Simulation summary

With r2SCAN ΔSCF on r2SCAN+rVV10 geometries, we obtain for a surface Co atom (bonded to 9 Co, and to Si of the adsorbate; level with the adsorbate-free surface's top heavy atom; one of 3 alike) beside reacted SiMe3Cl (split into C2H6Si (on Co), CH3 (on Co) and Cl (on Co)) on bare Co(0001) (coverage 1.19 per nm²) (remark: its lab check passed, but had no case like this; other products may be lower; about the mean of a spin-split line) an E_B(Co 2p3/2) − E_B(substrate Co 2p3/2) of 0.00 eV, an initial-state Co 2p3/2 chemical shift referenced to the substrate signal of -0.14 eV and a final-state contribution to the Co 2p3/2 core-level shift relative to the substrate peak of 0.14 eV.